rhombohedral NaHoSe2 (sodium holmium selenide) in R-3m, rhombohedral, (10-11) surface, terminated by half a plane of Na over Se
functional: r2SCAN+rVV10
remark: 4f levels left out
tensile surface stress averaged over directions: 0.2 N/m

tetragonal LaFeRhGe2 (lanthanum iron rhodium germanide) in I-4m2, tetragonal, (001) surface, terminated by half a plane of La over Ge
functional: r2SCAN
tensile surface stress averaged over directions: 0.1 N/m

polar orthorhombic HfO2 in Pca2_1, orthorhombic, Sr–Sr complex (Sr_Hf–Sr_Hf)
functional: HSE06
binding energy (positive if they attract) (Sr_Hf(0) + Sr_Hf(0) → Sr_Hf–Sr_Hf(0)): 0.24 eV
binding energy (positive if they attract) (Sr_Hf(-1) + Sr_Hf(0) → Sr_Hf–Sr_Hf(-1)): 0.62 eV
binding energy (positive if they attract) (Sr_Hf(-2) + Sr_Hf(0) → Sr_Hf–Sr_Hf(-2)): 0.56 eV
binding energy (positive if they attract) (Sr_Hf(-2) + Sr_Hf(-2) → Sr_Hf–Sr_Hf(-4)): -0.61 eV

rhombohedral Zr3Ru4Sb (zirconium ruthenium antimonide) in R-3m, rhombohedral, (10-11) surface, terminated by half a plane of Sb over Ru
functional: r2SCAN
outer atoms move out from slab middle (Sb): -0.09 Å

rock-salt PbTe in Fm-3m, La on Pb's site, in the growth that favours it most
functional: r2SCAN+rVV10 with HSE06 band edges
remark: further charges may be stable
formation energy with Fermi level at valence band top (charge +1): -0.63 eV
formation energy with Fermi level at valence band top (charge 0): 0.52 eV

tetragonal Mg4TeSe2S in P-4m2, tetragonal, neutral Se monovacancy, selenium-rich environment
functional: r2SCAN+rVV10
defect formation energy: 4.54 eV

La5ZnTe4 in I4/m, (310) surface, ending in La5ZnTe4 over La5ZnTe4
functional: r2SCAN+rVV10
tensile surface stress averaged over directions: 1.0 N/m

trigonal SrGeTeO6 in P312, trigonal, H interstitial defect
functional: r2SCAN with HSE06 band edges
transition level above valence band (+1/-1): 4.11 eV
transition level below conduction band (+1/-1): 1.02 eV

hexagonal V4Al23 intermetallic in P6_3/mmc, hexagonal, (10-11) surface, terminated by 2 Al (out of 5 Al) over VAl2
functional: r2SCAN
work function: 4.07 eV

rhombohedral ZnCoF6 (zinc cobalt fluoride) in R-3, rhombohedral, (0001) surface, terminated by half a plane of Zn over 3 F
functional: r2SCAN+U
moment within spheres of topmost atoms (Co): 0.78 μB

monoclinic SnB2S4 in P2_1/c, monoclinic, (100) surface, terminated by S over Sn
functional: r2SCAN
tensile surface stress averaged over directions: 0.3 N/m

zinc-blende GaAs in F-43m, cubic, Ag interstitial defect
functional: HSE06
transition level below conduction band (+1/0): 0.00 eV

wurtzite ZnO, Na–vacancy complex (Na_Zn–V_Zn)
functional: HSE06
net spin moment (charge -2): 1 μB
net spin moment (charge -3): 0 μB

monoclinic SrV(AsO4)2 in C2/m, monoclinic, (11-1) surface, terminated by O over As, O and O, from the bulk band edges
functional: r2SCAN+U
ionization potential: 7.34 eV

monoclinic Rb2ZnI4 (rubidium zinc iodide) in P2_1/m, monoclinic, (001) surface, terminated by Rb over I
functional: r2SCAN+rVV10
outer atoms move out from slab middle (Rb): -0.54 Å

popovite (Cu5O2(AsO4)2), (111) surface, terminated by O over O
functional: r2SCAN
moment within spheres of topmost atoms (Cu): 0.62 μB